Al₄MgSr in P6/mmm, -1% axial strain in the [11-20] direction by PET-MAD-S 1.6 (machine-learned potential) => E(ε) − E(0) 0.538 meV per atom, longitudinal stress in uniaxial tension (+) or compression (−) -0.766 GPa
wurtzite ZnS in P6₃mc, (10-10) in-plane biaxial strain of +2% by vdW-DF-cx => E(ε) − E(0) 6.285 meV per atom, average in-plane stress (tensile positive) 2.442 GPa
BeO in P4₂/mnm, (110) in-plane biaxial strain of +2% by Tersoff (force field) => E(ε) − E(0) 7.735 meV per atom, average in-plane stress (tensile positive) 7.262 GPa
AlIn₃P₃Sb in R3m, +3.38% shear, axes [0001] and [11-20] by BEEF-vdW => E(ε) − E(0) 2.408 meV per atom, tangential stress 0.825 GPa